Li4AgI5 (space group No. 160); HSEsol; net magnetic moment 0.00 μB/atom
SrLaScO4 (space group C2/m); DFT-r2SCAN; net magnetic moment 0.00 μB/atom